Simulation summary

compound  space group  method  formation energy [eV per atom]
Ba2InTe4  P-1  r2SCAN+rVV10  -1.37
In$_{3}$Ag$_{4}$Mg$_{2}$  R$\bar{3}$m  r²SCAN  -0.14
C$_{18}$H$_{16}$O$_{3}$  P2$_{1}$  r2SCAN+rVV10  -0.15
Hg$_{6}$Ge$_{2}$O$_{7}$  C2/m  r²SCAN  -0.92